{"formula": "β-In0.25Ga1.75O3/β-AlGaO3 on β-Al0.25Ga1.75O3(010)", "xc": "a dielectric-dependent hybrid+SOC", "barrier height for electrons going from β-In0.25Ga1.75O3 to β-AlGaO3 [eV]": 1.35, "calculated bandgap of β-In0.25Ga1.75O3 [eV]": 4.88, "calculated bandgap of β-AlGaO3 [eV]": 6.19}
{"formula": "junction between Ga0.0625In0.9375As and AlSb0.5As0.5, (001) orientation, at the in-plane lattice constant of AlAs0.375Sb0.625", "xc": "HSE06+SOC", "barrier height for electrons going from Ga0.0625In0.9375As to AlSb0.5As0.5 [eV]": 1.07, "barrier height for holes going from Ga0.0625In0.9375As to AlSb0.5As0.5 [eV]": 0.0913, "calculated bandgap of Ga0.0625In0.9375As [eV]": 0.334, "calculated bandgap of AlSb0.5As0.5 [eV]": 1.49}
{"formula": "junction between GaAs and Ge, (110) orientation, at the in-plane lattice constant of GaAs", "xc": "HSE06+SOC", "remark": "this method failed a lab check: barrier for electrons", "barrier height for electrons going from GaAs to Ge [eV]": -0.0105, "experiment": "the interface of Ge with GaAs: conduction band offset = 0.27 eV (GaAs's edge is the higher)"}
{"formula": "junction between Pb0.5Ca0.5GeO3 and NaSbO3, (001) orientation, at the in-plane lattice constant of LSAT", "xc": "a dielectric-dependent hybrid+SOC", "remark": "this method failed a lab check: barrier for electrons", "barrier height for electrons going from Pb0.5Ca0.5GeO3 to NaSbO3 [eV]": -0.0682}
{"formula": "In0.375Ga0.625As0.8125Sb0.1875/Al0.5Ga0.5As0.25Sb0.75 on InP(001)", "xc": "HSE06+SOC", "barrier height for electrons going from In0.375Ga0.625As0.8125Sb0.1875 to Al0.5Ga0.5As0.25Sb0.75 [eV]": 0.893, "barrier height for holes going from In0.375Ga0.625As0.8125Sb0.1875 to Al0.5Ga0.5As0.25Sb0.75 [eV]": -0.213, "calculated bandgap of In0.375Ga0.625As0.8125Sb0.1875 [eV]": 0.505, "calculated bandgap of Al0.5Ga0.5As0.25Sb0.75 [eV]": 1.19}
{"formula": "junction between Y0.5La0.5LuO3 and LaYO3, (001) orientation, at the in-plane lattice constant of LaYO3", "xc": "a dielectric-dependent hybrid+SOC", "remark": "this method failed a lab check: barrier for electrons", "barrier height for electrons going from Y0.5La0.5LuO3 to LaYO3 [eV]": 0.482}
{"formula": "junction between Ga0.625In0.375As and In0.3125Al0.6875As0.9375P0.0625, (001) orientation, at the in-plane lattice constant of Ga0.625In0.375As", "xc": "HSE06+SOC", "barrier height for electrons going from Ga0.625In0.375As to In0.3125Al0.6875As0.9375P0.0625 [eV]": 0.778, "barrier height for holes going from Ga0.625In0.375As to In0.3125Al0.6875As0.9375P0.0625 [eV]": 0.355, "calculated bandgap of Ga0.625In0.375As [eV]": 0.743, "calculated bandgap of In0.3125Al0.6875As0.9375P0.0625 [eV]": 1.88}
{"formula": "AlP/Al0.5625Ga0.4375As on GaAs(001)", "xc": "HSE06+SOC", "barrier height for electrons going from AlP to Al0.5625Ga0.4375As [eV]": 0.676, "barrier height for holes going from AlP to Al0.5625Ga0.4375As [eV]": -0.606, "calculated bandgap of AlP [eV]": 1.89, "calculated bandgap of Al0.5625Ga0.4375As [eV]": 1.96}
{"formula": "junction between Ga0.8125Al0.1875As and Ga0.5Al0.5As, (001) orientation, at the in-plane lattice constant of GaAs", "xc": "HSE06+SOC", "barrier height for electrons going from Ga0.8125Al0.1875As to Ga0.5Al0.5As [eV]": 0.239, "barrier height for holes going from Ga0.8125Al0.1875As to Ga0.5Al0.5As [eV]": 0.183, "calculated bandgap of Ga0.8125Al0.1875As [eV]": 1.53, "calculated bandgap of Ga0.5Al0.5As [eV]": 1.96}
{"formula": "Si0.6875Ge0.3125/Si0.21875Ge0.78125 on Si(001)", "xc": "HSE06+SOC", "barrier height for electrons going from Si0.6875Ge0.3125 to Si0.21875Ge0.78125 [eV]": 0.185, "barrier height for holes going from Si0.6875Ge0.3125 to Si0.21875Ge0.78125 [eV]": -0.491, "calculated bandgap of Si0.6875Ge0.3125 [eV]": 0.896, "calculated bandgap of Si0.21875Ge0.78125 [eV]": 0.590}
{"formula": "junction between In0.5Ga0.5As0.9375P0.0625 and Ga0.5625Al0.4375As, (001) orientation, at the in-plane lattice constant of GaAs", "xc": "HSE06+SOC", "barrier height for electrons going from In0.5Ga0.5As0.9375P0.0625 to Ga0.5625Al0.4375As [eV]": 0.695, "barrier height for holes going from In0.5Ga0.5As0.9375P0.0625 to Ga0.5625Al0.4375As [eV]": 0.387, "calculated bandgap of In0.5Ga0.5As0.9375P0.0625 [eV]": 0.833, "calculated bandgap of Ga0.5625Al0.4375As [eV]": 1.92}
{"formula": "junction between Ge0.65625Si0.34375 and Si, (001) orientation, at the in-plane lattice constant of Si", "xc": "HSE06+SOC", "barrier height for electrons going from Ge0.65625Si0.34375 to Si [eV]": -0.234, "barrier height for holes going from Ge0.65625Si0.34375 to Si [eV]": 0.688, "calculated bandgap of Ge0.65625Si0.34375 [eV]": 0.668, "calculated bandgap of Si [eV]": 1.12}
{"formula": "junction between In0.1875Ga0.8125As0.5625P0.4375 and In0.3125Ga0.6875As0.125P0.875, (001) orientation, at the in-plane lattice constant of GaAs", "xc": "HSE06+SOC", "barrier height for electrons going from In0.1875Ga0.8125As0.5625P0.4375 to In0.3125Ga0.6875As0.125P0.875 [eV]": 0.133, "barrier height for holes going from In0.1875Ga0.8125As0.5625P0.4375 to In0.3125Ga0.6875As0.125P0.875 [eV]": 0.187, "calculated bandgap of In0.1875Ga0.8125As0.5625P0.4375 [eV]": 1.52, "calculated bandgap of In0.3125Ga0.6875As0.125P0.875 [eV]": 1.84}
{"formula": "ZnSe/MgS0.8125Te0.1875 on GaAs(001)", "xc": "HSE06+SOC", "barrier height for electrons going from ZnSe to MgS0.8125Te0.1875 [eV]": 0.498, "calculated bandgap of ZnSe [eV]": 2.32, "calculated bandgap of MgS0.8125Te0.1875 [eV]": 3.07}
{"formula": "junction between Ga0.4375In0.5625As and In0.5Al0.0625Ga0.4375As0.5625Sb0.4375, (001) orientation, at the in-plane lattice constant of InP", "xc": "HSE06+SOC", "barrier height for electrons going from Ga0.4375In0.5625As to In0.5Al0.0625Ga0.4375As0.5625Sb0.4375 [eV]": 0.325, "barrier height for holes going from Ga0.4375In0.5625As to In0.5Al0.0625Ga0.4375As0.5625Sb0.4375 [eV]": -0.473, "calculated bandgap of Ga0.4375In0.5625As [eV]": 0.601, "calculated bandgap of In0.5Al0.0625Ga0.4375As0.5625Sb0.4375 [eV]": 0.453}
{"formula": "junction between β-Ga1.75Al0.25O3 and β-Al1.25In0.5Ga0.25O3, (010) orientation, at the in-plane lattice constant of β-Al1.25In0.5Ga0.25O3", "xc": "a dielectric-dependent hybrid+SOC", "barrier height for electrons going from β-Ga1.75Al0.25O3 to β-Al1.25In0.5Ga0.25O3 [eV]": 0.205, "calculated bandgap of β-Ga1.75Al0.25O3 [eV]": 5.20, "calculated bandgap of β-Al1.25In0.5Ga0.25O3 [eV]": 5.59}
{"formula": "Hg0.6875Cd0.3125Te/Hg0.375Zn0.1875Cd0.4375Se0.125Te0.875 on CdTe(001)", "xc": "HSE06+SOC", "barrier height for electrons going from Hg0.6875Cd0.3125Te to Hg0.375Zn0.1875Cd0.4375Se0.125Te0.875 [eV]": 0.313, "barrier height for holes going from Hg0.6875Cd0.3125Te to Hg0.375Zn0.1875Cd0.4375Se0.125Te0.875 [eV]": 0.127, "calculated bandgap of Hg0.6875Cd0.3125Te [eV]": 0.105, "calculated bandgap of Hg0.375Zn0.1875Cd0.4375Se0.125Te0.875 [eV]": 0.546}
{"formula": "junction between GaSb0.5As0.5 and AlAs, (110) orientation, at the in-plane lattice constant of In0.0625Ga0.9375As", "xc": "HSE06+SOC", "barrier height for electrons going from GaSb0.5As0.5 to AlAs [eV]": 0.0462, "barrier height for holes going from GaSb0.5As0.5 to AlAs [eV]": 1.22, "calculated bandgap of GaSb0.5As0.5 [eV]": 0.717, "calculated bandgap of AlAs [eV]": 1.99}
{"formula": "GaP0.375Sb0.625/In0.1875Ga0.8125As on GaAs0.75Sb0.25(001)", "xc": "HSE06+SOC", "barrier height for electrons going from GaP0.375Sb0.625 to In0.1875Ga0.8125As [eV]": -0.640, "barrier height for holes going from GaP0.375Sb0.625 to In0.1875Ga0.8125As [eV]": 0.473, "calculated bandgap of GaP0.375Sb0.625 [eV]": 1.08, "calculated bandgap of In0.1875Ga0.8125As [eV]": 0.911}
{"formula": "junction between Ga0.9375Al0.0625N and Ga0.375Al0.625N, (0001) orientation, at the in-plane lattice constant of AlN", "xc": "HSE06+SOC", "barrier height for electrons going from Ga0.9375Al0.0625N to Ga0.375Al0.625N [eV]": 0.699, "calculated bandgap of Ga0.9375Al0.0625N [eV]": 3.45, "calculated bandgap of Ga0.375Al0.625N [eV]": 4.69}
{"formula": "junction between Ga0.1875In0.8125As and AlSb0.3125As0.6875, (001) orientation, at the in-plane lattice constant of In0.375Al0.625As", "xc": "HSE06+SOC", "barrier height for electrons going from Ga0.1875In0.8125As to AlSb0.3125As0.6875 [eV]": 0.899, "barrier height for holes going from Ga0.1875In0.8125As to AlSb0.3125As0.6875 [eV]": 0.265, "calculated bandgap of Ga0.1875In0.8125As [eV]": 0.433, "calculated bandgap of AlSb0.3125As0.6875 [eV]": 1.60}
{"formula": "junction between PbTiO3 and NaSbO3, (001) orientation, at the in-plane lattice constant of NaSbO3", "xc": "a dielectric-dependent hybrid+SOC", "remark": "this method failed a lab check: barrier for electrons", "barrier height for electrons going from PbTiO3 to NaSbO3 [eV]": -0.749}
{"formula": "Si0.5625Ge0.4375/Si0.9375Ge0.0625 on Si0.75Ge0.25(001)", "xc": "HSE06+SOC", "barrier height for electrons going from Si0.5625Ge0.4375 to Si0.9375Ge0.0625 [eV]": -0.261, "barrier height for holes going from Si0.5625Ge0.4375 to Si0.9375Ge0.0625 [eV]": 0.303, "calculated bandgap of Si0.5625Ge0.4375 [eV]": 0.936, "calculated bandgap of Si0.9375Ge0.0625 [eV]": 0.978}
{"formula": "junction between AlP0.9375As0.0625 and ZnS, (110) orientation, at the in-plane lattice constant of AlP0.9375As0.0625", "xc": "HSE06+SOC", "remark": "this method failed a lab check: barrier for electrons", "barrier height for electrons going from AlP0.9375As0.0625 to ZnS [eV]": 0.289}
{"formula": "junction between In0.75Ga0.25As0.4375P0.5625 and In0.5Al0.5As0.5P0.5, (001) orientation, at the in-plane lattice constant of InP", "xc": "HSE06+SOC", "barrier height for electrons going from In0.75Ga0.25As0.4375P0.5625 to In0.5Al0.5As0.5P0.5 [eV]": 0.591, "barrier height for holes going from In0.75Ga0.25As0.4375P0.5625 to In0.5Al0.5As0.5P0.5 [eV]": 0.186, "calculated bandgap of In0.75Ga0.25As0.4375P0.5625 [eV]": 0.999, "calculated bandgap of In0.5Al0.5As0.5P0.5 [eV]": 1.78}
{"formula": "junction between InP and Al0.375In0.625P, (001) orientation, at the in-plane lattice constant of In0.625Al0.375As", "xc": "HSE06+SOC", "barrier height for electrons going from InP to Al0.375In0.625P [eV]": 0.494, "barrier height for holes going from InP to Al0.375In0.625P [eV]": 0.0380, "calculated bandgap of InP [eV]": 1.31, "calculated bandgap of Al0.375In0.625P [eV]": 1.84}
{"formula": "InAs0.75P0.25/In0.5Al0.5As on In0.75Al0.25As(001)", "xc": "HSE06+SOC", "barrier height for electrons going from InAs0.75P0.25 to In0.5Al0.5As [eV]": 0.543, "barrier height for holes going from InAs0.75P0.25 to In0.5Al0.5As [eV]": 0.151, "calculated bandgap of InAs0.75P0.25 [eV]": 0.555, "calculated bandgap of In0.5Al0.5As [eV]": 1.25}
{"formula": "β-Al0.25In0.5Ga1.25O3/β-Al0.75In0.25GaO3 on β-Al0.75In0.5Ga0.75O3(−201)", "xc": "a dielectric-dependent hybrid+SOC", "barrier height for electrons going from β-Al0.25In0.5Ga1.25O3 to β-Al0.75In0.25GaO3 [eV]": 0.422, "calculated bandgap of β-Al0.25In0.5Ga1.25O3 [eV]": 4.63, "calculated bandgap of β-Al0.75In0.25GaO3 [eV]": 5.30}
{"formula": "junction between Ga0.3125In0.6875As and In0.3125Al0.6875As0.8125Sb0.1875, (001) orientation, at the in-plane lattice constant of InP", "xc": "HSE06+SOC", "barrier height for electrons going from Ga0.3125In0.6875As to In0.3125Al0.6875As0.8125Sb0.1875 [eV]": 0.884, "barrier height for holes going from Ga0.3125In0.6875As to In0.3125Al0.6875As0.8125Sb0.1875 [eV]": 0.140, "calculated bandgap of Ga0.3125In0.6875As [eV]": 0.477, "calculated bandgap of In0.3125Al0.6875As0.8125Sb0.1875 [eV]": 1.50}
{"formula": "junction between Ga0.4375In0.5625Sb and In0.25Al0.25Ga0.5Sb, (001) orientation, at the in-plane lattice constant of In0.25Al0.75Sb", "xc": "HSE06+SOC", "barrier height for electrons going from Ga0.4375In0.5625Sb to In0.25Al0.25Ga0.5Sb [eV]": 0.293, "barrier height for holes going from Ga0.4375In0.5625Sb to In0.25Al0.25Ga0.5Sb [eV]": 0.164, "calculated bandgap of Ga0.4375In0.5625Sb [eV]": 0.209, "calculated bandgap of In0.25Al0.25Ga0.5Sb [eV]": 0.667}
{"formula": "junction between Ge0.09375Si0.90625 and Si, (001) orientation, at the in-plane lattice constant of Si", "xc": "HSE06+SOC", "barrier height for electrons going from Ge0.09375Si0.90625 to Si [eV]": -0.0244, "barrier height for holes going from Ge0.09375Si0.90625 to Si [eV]": 0.101, "calculated bandgap of Ge0.09375Si0.90625 [eV]": 1.05, "calculated bandgap of Si [eV]": 1.12}
{"formula": "Hg0.4375Zn0.5625Te/Zn0.125Cd0.875Se0.375Te0.625 on CdTe(001)", "xc": "HSE06+SOC", "barrier height for electrons going from Hg0.4375Zn0.5625Te to Zn0.125Cd0.875Se0.375Te0.625 [eV]": 0.0558, "barrier height for holes going from Hg0.4375Zn0.5625Te to Zn0.125Cd0.875Se0.375Te0.625 [eV]": 0.401, "calculated bandgap of Hg0.4375Zn0.5625Te [eV]": 0.604, "calculated bandgap of Zn0.125Cd0.875Se0.375Te0.625 [eV]": 1.06}